Calculated properties

Within r²SCAN+D3(BJ), Mo3WS8 [Imm2] is found to have a cell volume per atom of 18 Å3/atom.

Within r²SCAN, Ga substituting for Ge in Ge3Si3N8 [R3] (1 in 6) is found to have a length of lattice vector a of 9.387 Å, a unit-cell parameter c of 5.761 Å, an avg. dopant–NN distance (4 neighbors) of 1.894 Å and a volume change per atom of 0.847 %.

A neutral copper monovacancy (site 1 of 3) in NiCu3 [C2/m] (32-atom cell) was studied in r²SCAN+rVV10 (remark: doubtful: the average over energy may be far from the value at the Fermi level itself, and can even change the other way), where its density of states N(E) averaged over approximately EF ± 0.4 eV equals 0.561 states/eV per atom.

Tellurium at the selenium position in rock-salt magnesium selenide (1 in 27) was studied in r²SCAN+D3(BJ), where its theoretical maximum bandgap in the neighbourhood of the Fermi energy equals 2.349 eV and its theoretical energy of the lowest unoccupied state relative to the highest occupied state equals 2.349 eV. In the lab, undoped MgSe (zincblende, F-43m) shows a band gap of 4.0 eV.

Cadmium at the magnesium position (next to 4 Ir, 4 Li and 6 Mg) in Li2MgIr [P-43m] (1 in 8) was studied in r²SCAN-L (remark: doubtful: it includes the strain energy of another functional's geometry), where its ΔE_sub equals 0.6 eV.

Sr8Pd5Au [I-4] was studied in HSE, where its density of states N(E) averaged over approximately EF ± 0.4 eV equals 0.422 states/eV per atom.

Within r²SCAN, the (11-20) surface of Y5P4Sb [R-3m] (6.0 Å film) is found to have a mean nearest-neighbor separation of 2.818 Å, a z_max − z_min of the slab's atomic positions of 4.839 Å and a smallest interatomic separation of 2.747 Å.

The (11-20) surface of KRhSe2 [R3m] (9.6 Å film) was studied in HSE, where its theoretical band-gap energy equals 0.8 eV.